Computed values

According to ωB97M-V/C-PCM//B3LYP-D4, the aqueous cleavage of the Ga-O bond of Ga(OH)2(H2O)-OIn(OH)2(H2O) (a cluster model of an oxide of In, Ga, Zn or Sn, such as IGZO or ITO) by F⁻ (3 further explicit waters, etchant at 1 mol/L, a path on which the metal first binds the new group) (remark: this method missed its lab check; the change with temperature is unreliable; the metal has fewer neighbors than in many solids, so may react far more easily than its film; the metal may hold too few waters; ωB97M-V's barriers on metals are below measured ones; forms with a further bridge, which can be much lower, were left out) has a base-10 logarithm of the per-bond Eyring rate in s⁻¹ at 80 °C and an etchant concentration of 1 mol L⁻¹ of 8.8.